Simulation summary

PET-OMat-S (machine-learned potential) predicts that W2MoO9 (Cmmm) (+1.2% biaxial strain in the (001) plane) has a strain energy per atom of 5.812 meV/atom and an avg. in-plane stress (+ = tension) of 4.897 GPa.